Calculated properties

compound & case & theory & remark & result \\
\hline
clean Ru(0001) surface & surface Ru atom (bonded to 9 Ru, and to C and Cr of the adsorbate; level with the adsorbate-free surface's top heavy atom) beside reacted Cr(CO)6 (split into C4CrO4 (on Ru) and 2 × CO (on Ru)), coverage 0.99 per nm² & RPBE ΔSCF on r2SCAN+rVV10 geometries & its lab check passed, but had no case like this; other products may be lower & core-level Ru 3d5/2 binding energy (from the Fermi level, calibrated to one measured line) 279.85 eV; core-level Ru 3d5/2 binding-energy shift (relative to the substrate's own line) -0.14 eV \\
clean (110) surface of RuAl & surface Ru atom (bonded to 6 Al and 4 Ru, and to 2 C of the adsorbate; 0.2 Å above the adsorbate-free surface's top heavy atom) beside intact adsorbed NiCp2, coverage 1.00 per nm² & PBEsol ΔSCF on r2SCAN+rVV10 geometries & its lab check passed, but had no case like this; partly dissociated, with a bond stretched by over 18%; its calibration, in a metal, may not carry over & core-level Ru 3d5/2 binding energy (from the Fermi level, calibrated to one measured line) 278.94 eV \\